{"formula": "L12 CoNi3", "case": "neutral missing Ni atom, Ni-rich environment, 32 atoms per supercell", "xc": "DFT (r2SCAN)", "remark": "doubtful: the cells may be in different spin or electronic states, so their differences needn't come from the stated change", "E_f [eV]": 1.18}
{"formula": "sodium metaantimonite (NaSbO2)", "sg": "C2/c, No. 15", "case": "(0 0 1) facet, 4.4 Å slab", "xc": "HSE06@PBE", "electron affinity (EA) [eV]": 2.02}